Simulation summary

r²SCAN predicts that Sc4MgIr3 (R-3m, No. 166) has a Sc 3d electron count per atom (filled states) of 1.9, a barycentre of the filled part of the Sc 3d band referenced to the Fermi energy of -2.42 eV, an Ir 5d electron count per atom (filled states) of 8.1 and a barycentre of the filled part of the Ir 5d band referenced to the Fermi energy of -2.87 eV.
r²SCAN gives Y2CoIn8 (P4/mmm, No. 123) a mean Bader effective charge Q_B of Y of 1.46 e, a mean Bader effective charge Q_B of Co of -0.48 e and a mean Bader effective charge Q_B of In of -0.31 e.
r²SCAN predicts that Cr5RhIr6 (Immm, No. 71) has a magnetic moment of 0.00 Bohr magnetons per atom.
r²SCAN gives PtSc6S4 (Cmcm, No. 63) a reflectance (λ = 450 nm) of 31 %, a reflectance (λ = 550 nm) of 46 %, a reflectance (λ = 633 nm) of 54 % and a reflectance (λ = 650 nm) of 55 %.
r²SCAN gives Y3Ag2Zn (P4/mmm, No. 123) a wavelength of the reflectance dip of 400 nm and a reflectance R(λ_dip) of 32 %.
r²SCAN gives Sc2HfZrAs4 (P2/m, No. 10) a Sc 3d electron count per atom (filled states) of 1.9, a barycentre of the filled part of the Sc 3d band referenced to the Fermi energy of -3.13 eV, a Hf 5d electron count per atom (filled states) of 3.0, a Zr 4d electron count per atom (filled states) of 3.0, a barycentre of the filled part of the Zr 4d band referenced to the Fermi energy of -3.35 eV and an As 4s electron count per atom (filled states) of 1.5.
r2SCAN+U+rVV10 predicts that FeF2·2H2O (C2/m) has a c-axis hole mass m_h,c of 6.8 m_e.
r²SCAN gives Hf4Ru2In5 (P2/m, No. 10) a theoretical E_g^SOC of 0.00 eV.
r²SCAN predicts that Zr2Pd3Cu (P4mm, No. 99) has a Zr 4d electron count per atom (filled states) of 2.9, a barycentre of the filled part of the Zr 4d band referenced to the Fermi energy of -2.59 eV, a Pd 4d electron count per atom (filled states) of 9.2, a barycentre of the filled part of the Pd 4d band referenced to the Fermi energy of -3.38 eV, a Cu 3d electron count per atom (filled states) of 9.7 and a barycentre of the filled part of the Cu 3d band referenced to the Fermi energy of -3.07 eV.
r²SCAN predicts that CuAsO4 (I-4, No. 82) has a m_e* of 11.00 m_e.
r2SCAN+rVV10 predicts that C2H10Li2N2O8S2 (C2/c, No. 15) has a B/G of 1.95, a v_l of 5.47 km s⁻¹, a transverse wave speed c_T of 3.02 km s⁻¹, a mean acoustic wave velocity of 3.36 km s⁻¹, a T_D of 492 K and a minimum lattice thermal conductivity of 1.5 W/(m K).
r²SCAN gives LaCu11Ga (C2/m, No. 12) a reflectance (λ = 450 nm) of 55 %, a reflectance (λ = 550 nm) of 60 %, a reflectance (λ = 633 nm) of 71 % and a reflectance (λ = 650 nm) of 71 %.
r2SCAN+rVV10 predicts that Sr3YS4 (Cmmm, No. 65) has an elastic tensor component C44 of 30.9 GPa, an elastic tensor component C55 of 69.5 GPa and an elastic tensor component C66 of 31.6 GPa.
r²SCAN gives SrLa7 (Fm-3m, No. 225) a reflectance (λ = 450 nm) of 72 %, a reflectance (λ = 550 nm) of 69 %, a reflectance (λ = 633 nm) of 67 % and a reflectance (λ = 650 nm) of 68 %.
r2SCAN+rVV10 gives C18H24O2 (P-1, No. 2) a m_e* of 3.10 m_e.
r²SCAN predicts that Sc2RuPdC (P4/mmm, No. 123) has a magnitude of the Ru quadrupole coupling constant of 269 MHz, a position of the highest-frequency peak in the ruthenium NQR spectrum of 80.7 MHz, a main component V_zz of the EFG tensor at Pd of 9.24 ×10²¹ V/m², a quadrupole asymmetry parameter for palladium of 0.00, a magnitude of the Pd quadrupole coupling constant of 148 MHz and a position of the highest-frequency peak in the palladium NQR spectrum of 44.3 MHz.
r²SCAN gives LuCuSn (P6_3/mmc, No. 194) a reflectance (λ = 450 nm) of 36 %, a reflectance (λ = 550 nm) of 52 %, a reflectance (λ = 633 nm) of 64 % and a reflectance (λ = 650 nm) of 64 %.
r²SCAN predicts that Y3Co2Ga (P4/mmm, No. 123) has a mean Bader effective charge Q_B of Y of 1.46 e, a mean Bader effective charge Q_B of Co of -1.49 e and a mean Bader effective charge Q_B of Ga of -1.39 e.
r2SCAN+rVV10 gives Ti3TeS8 (R-3m) a distance to the convex hull of 60 meV/atom, a crystal binding energy relative to isolated atoms of 4.58 eV atom⁻¹, a theoretical density of 3.43 g cm⁻³ and a formation energy with SOC of -1.089 eV atom⁻¹.
r²SCAN gives RhGeSb (P2_1/c, No. 14) a real permittivity ε′ at 633 nm of 8.3 and an imaginary part of the dielectric function at 633 nm of 14.
r²SCAN gives Sc2Ni3IrSi4 (P-4m2, No. 115) a theoretical electronic band gap of 0.00 eV.
r²SCAN gives ScMn2 (Cmcm) (remark: metallic, and in good metals electrons carry most of the heat) a B/G of 1.10, a v_l of 5.35 km s⁻¹, a transverse wave speed c_T of 3.43 km s⁻¹, a mean acoustic wave velocity of 3.76 km s⁻¹, a T_D of 438 K and a minimum lattice thermal conductivity of 1.0 W/(m K).
r²SCAN predicts that La6Zn5Bi (Cmmm, No. 65) has a CIELAB lightness of 82, an a* value of -3, a b* coordinate in CIELAB colour space of 10 and a C* (CIELAB color) of 10.
r2SCAN+rVV10 gives Na3ScPa2Te6 (C2/m) a volume per atom of 30.4 Å³ per atom.